Task: estimate the PBE result for a sheet of Sb2Se2Te (+3% biaxial strain in its plane).
Answer: energy relative to the unstrained structure 13.10 meV per atom and mean in-plane stress (σxx + σyy)/2 (negative in compression) 2.252 N/m

Task: estimate the PBE result for In₂GaAlO₆ in R3 (+1.6% biaxial strain in the (0001) plane).
Answer: energy relative to the unstrained structure 6.314 meV per atom and average in-plane stress (tensile positive) 5.784 GPa

Task: estimate the SevenNet-l3i5 (machine-learned potential) result for ordered Sn₀.₁₂₅Si₀.₈₇₅C in P3m1 (+3% uniaxial strain along [11-20], other dimensions held).
Answer: energy relative to the unstrained structure 11.47 meV per atom and σ (uniaxial, tension positive) 10.79 GPa

Task: estimate the PET-OMat-S (machine-learned potential) result for CdZn₂O₃ in Cm (+1.5% uniaxial strain along [100]).
Answer: energy relative to the unstrained structure 0.833 meV per atom and σ (uniaxial, tension positive) 1.332 GPa

Task: estimate the EAM (force field) result for TaAg₃ in Pm-3m (+3% uniaxial strain along [111]).
Answer: energy relative to the unstrained structure 7.057 meV per atom and σ (uniaxial, tension positive) 4.248 GPa

Q: What does LDA give for CuAlCl2Br2 in Cm (-1% uniaxial strain along [010])?
A: The energy relative to the unstrained structure is 0.582 meV per atom and the σ (uniaxial, tension positive) is -0.852 GPa.

Task: estimate the GFN1-xTB (tight binding) result for ordered In₀.₇₅Al₀.₂₅N in R3m (-1% biaxial strain in the (10-10) plane).
Answer: energy relative to the unstrained structure 1.335 meV per atom and average in-plane stress (tensile positive) -1.337 GPa

Q: What does LDA give for InGaPAs in Pmm2 (-0.75% biaxial strain in the (001) plane)?
A: The energy relative to the unstrained structure is 0.895 meV per atom and the average in-plane stress (tensile positive) is -0.813 GPa.

Q: What does PET-OMAD-S+D3(BJ) (machine-learned potential) give for SrGeMoO6 in P312 (-2.25% biaxial strain in the (11-20) plane, other dimensions held)?
A: The energy relative to the unstrained structure is 10.12 meV per atom and the average in-plane stress (tensile positive) is -5.810 GPa.

Q: What does GFN1-xTB (tight binding) give for alpha-silicon nitride (-1.5% uniaxial strain along [11-20], other dimensions held)?
A: The energy relative to the unstrained structure is 2.524 meV per atom and the σ (uniaxial, tension positive) is -4.740 GPa.

Q: What does SevenNet-0 (machine-learned potential) give for Sr3ZrTi2O9 in P-3m1 (+3% uniaxial strain along [0001])?
A: The energy relative to the unstrained structure is 6.611 meV per atom and the σ (uniaxial, tension positive) is 5.395 GPa.

Task: estimate the PBE result for Bi₃Sb₅ in R3m (+6.75% shear strain between [0001] and [11-20]).
Answer: energy relative to the unstrained structure 9.250 meV per atom and shear stress component 1.362 GPa

Q: What does PBEsol give for La2AlNiO6 in P4/mmm (+1% biaxial strain in the (001) plane)?
A: The energy relative to the unstrained structure is 2.616 meV per atom and the average in-plane stress (tensile positive) is 4.097 GPa.

Task: estimate the BLYP result for Hg4ZnSe5 in R3m (+1% biaxial strain in the (0001) plane).
Answer: energy relative to the unstrained structure 1.762 meV per atom and average in-plane stress (tensile positive) 0.891 GPa

Task: estimate the GFN1-xTB (tight binding) result for ordered Ge₀.₂₅Si₀.₇₅ in P3m1 (+1.6% uniaxial strain along [0001], other dimensions held).
Answer: energy relative to the unstrained structure 2.816 meV per atom and σ (uniaxial, tension positive) 2.454 GPa

Q: What does MACE-MPA-0+D3(BJ) (machine-learned potential) give for BiSb₃Se₄Te₂ in Pm (-3% biaxial strain in the (001) plane)?
A: The energy relative to the unstrained structure is 10.19 meV per atom and the average in-plane stress (tensile positive) is -1.936 GPa.

Task: estimate the LAK result for InSc₂AlO₆ in R3 (+1% biaxial strain in the (0001) plane) (remark: doubtful: it includes the strain energy of another functional's geometry).
Answer: energy relative to the unstrained structure -8.484 meV per atom

Task: estimate the PBEsol result for ordered Sn₀.₅Ge₀.₅ in P3m1 (+1% biaxial strain in the (0001) plane).
Answer: energy relative to the unstrained structure 1.825 meV per atom and average in-plane stress (tensile positive) 1.076 GPa

Task: estimate the MACE-MPA-0 (machine-learned potential) result for MgCdSn₂O₆ in R3 (+3% biaxial strain in the (0001) plane, other dimensions held).
Answer: energy relative to the unstrained structure 24.89 meV per atom and average in-plane stress (tensile positive) 9.981 GPa

Task: estimate the optB88-vdW result for In₈Te₃Se₃S₂ in P3m1 (+2.4% uniaxial strain along [1-100], other dimensions held).
Answer: energy relative to the unstrained structure 3.210 meV per atom and σ (uniaxial, tension positive) 1.274 GPa

Task: estimate the MACE-MPA-0 (machine-learned potential) result for hexagonal BaVSe₃ in P6₃/mmc (+1.5% biaxial strain in the (0001) plane).
Answer: energy relative to the unstrained structure 2.611 meV per atom and average in-plane stress (tensile positive) 1.097 GPa

Task: estimate the PBEsol result for HfSnO₄ in Cmmm (+2.4% uniaxial strain along [100], other dimensions held).
Answer: energy relative to the unstrained structure 7.943 meV per atom and σ (uniaxial, tension positive) 8.775 GPa

Task: estimate the SevenNet-0 (machine-learned potential) result for MgAg₂SiS₄ in I-4 (+3% biaxial strain in the (001) plane).
Answer: energy relative to the unstrained structure 5.500 meV per atom and average in-plane stress (tensile positive) 1.324 GPa

Task: estimate the PBEsol result for ZnIn2Se4 in I-4 (+2% biaxial strain in the (001) plane, other dimensions held).
Answer: energy relative to the unstrained structure 4.765 meV per atom and average in-plane stress (tensile positive) 1.370 GPa

Q: What does SevenNet-l3i5 (machine-learned potential) give for NaBiF2Br2 in P4mm (+1% biaxial strain in the (001) plane)?
A: The energy relative to the unstrained structure is 0.639 meV per atom and the average in-plane stress (tensile positive) is 0.517 GPa.

Q: What does PET-MAD-S 1.6+D3(BJ) (machine-learned potential) give for KLiAu₂S₂ in Amm2 (+1.6% biaxial strain in the (001) plane)?
A: The energy relative to the unstrained structure is 1.450 meV per atom and the average in-plane stress (tensile positive) is 0.592 GPa.

Q: What does PET-OMAD-S (machine-learned potential) give for ScGa2AlN4 in P-42m (+0.5% biaxial strain in the (001) plane)?
A: The energy relative to the unstrained structure is 0.412 meV per atom and the average in-plane stress (tensile positive) is 1.074 GPa.

Task: estimate the LDA result for MgZnO2 in P3m1 (+1.5% biaxial strain in the (0001) plane, other dimensions held).
Answer: energy relative to the unstrained structure 4.989 meV per atom and average in-plane stress (tensile positive) 4.848 GPa

Task: estimate the PBE result for ScPb2SbO6 in Fm-3m (-1.5% biaxial strain in the (111) plane) (remark: doubtful: the cells may differ in a second way, such as a distortion that only some of them made, so their differences needn't come from the stated change).
Answer: energy relative to the unstrained structure 3.969 meV per atom and average in-plane stress (tensile positive) -4.071 GPa

Task: estimate the PBEsol+D3 result for SrMgSe₂ in R-3m (+1.5% biaxial strain in the (0001) plane).
Answer: energy relative to the unstrained structure 3.566 meV per atom and average in-plane stress (tensile positive) 1.457 GPa

Task: estimate the PET-OMat-S (machine-learned potential) result for Fe2PtPdNi4 in Pmmm (-1% biaxial strain in the (001) plane).
Answer: energy relative to the unstrained structure 1.850 meV per atom and average in-plane stress (tensile positive) -2.420 GPa

Task: estimate the GFN1-xTB (tight binding) result for W2Mo2S3Se5 in P3m1 (-1.5% biaxial strain in the (0001) plane).
Answer: energy relative to the unstrained structure 5.018 meV per atom and average in-plane stress (tensile positive) -2.989 GPa